{"formula": "gaseous Sn(OH)(acac)⁻", "case": "doublet, anion of: (acetylacetonato)(hydroxo)tin", "xc": "ωB97X-D3(BJ)", "shortest central atom–ligand distance d(Sn–O) [Å]": 2.033, "longest Sn–O distance from the central atom to a ligand [Å]": 2.087, "narrowest O–Sn–O angle [deg]": 87, "max. bond angle O-Sn-O [deg]": 94}
{"formula": "gaseous Sn(OH)2", "case": "name: dihydroxotin", "xc": "ωB97X-D3(BJ)", "shortest central atom–ligand distance d(Sn–O) [Å]": 1.964, "longest Sn–O distance from the central atom to a ligand [Å]": 1.985, "O–Sn–O valence angle [deg]": 92}
{"formula": "gaseous Sn(OtBu)2", "case": "name: bis(tert-butoxo)tin", "xc": "ωB97X-D3(BJ)", "shortest central atom–ligand distance d(Sn–O) [Å]": 1.957, "longest Sn–O distance from the central atom to a ligand [Å]": 1.984, "O–Sn–O valence angle [deg]": 97}
{"formula": "gaseous SnO(OH)⁻", "case": "singlet, anion of: hydroxooxotin", "xc": "ωB97X-D3(BJ)", "shortest central atom–ligand distance d(Sn–O) [Å]": 1.871, "longest Sn–O distance from the central atom to a ligand [Å]": 2.064, "O–Sn–O valence angle [deg]": 100}
{"formula": "gaseous Sn(OEt)2", "xc": "PBE0-D3(BJ)", "shortest Sn–O bond distance between the central atom and a ligand [Å]": 1.966, "longest tin-oxygen distance from centre to ligand [Å]": 1.987, "q(Sn) of the central atom, IAO [e]": 0.95, "net Bader charge on the Sn center [e]": 1.30}
{"formula": "gaseous [Sn(OMe)2]2", "xc": "PBE0-D3(BJ)", "shortest Sn–O bond distance between the central atom and a ligand [Å]": 1.990, "longest tin-oxygen distance from centre to ligand [Å]": 2.179, "q(Sn) of the central atom, IAO [e]": 0.95, "net Bader charge on the Sn center [e]": 1.38, "interatomic distance between the two central atoms [Å]": 3.500}